First-principles data

| formula | space group | method | remark | calculated bandgap [eV] | experiment |
|---|---|---|---|---|---|
| FrCaP | P4/nmm | DFT-HSE06 | - | 2.1 | - |
| C15H13F2NO4 | P-1 | DFT-HSE06 | - | 3.3 | - |
| Ir1 Ta2 W1 | P4/mmm | DFT-r2SCAN | - | 0.0 | - |
| Co1 Nb2 O9 Ra3 | P-3m1 | DFT-HSE06 | - | 3.6 | - |
| B1 K1 S4 U1 | P21/m | DFT-r2SCAN | - | 0.7 | - |
| Ni1 Pt1 | Cmcm | DFT-HSE06 | - | 0.0 | Pt0.5Ni0.5 (alloy, disordered fcc, Fm-3m): band gap 0 eV (a metal, no gap) |
| K2 Pm1 Sm1 Te4 | P2/m | DFT-HSE06 | 4f levels left out | 1.9 | - |
| In1 Ir3 Na4 S8 | R-3m | DFT-HSE06 | - | 2.2 | - |
| Cs2AgCeCl6 | Fm-3m | DFT-HSE06 | - | 4.7 | - |
| Eu1 O6 Pa1 Sr2 | C2/m | DFT-HSE06 | - | 3.4 | - |
| Ga1 In5 S6 | P21/m | DFT-HSE06 | - | 1.6 | - |
| C2H6SeSCl2 | P21 | DFT-HSE06 | - | 3.8 | - |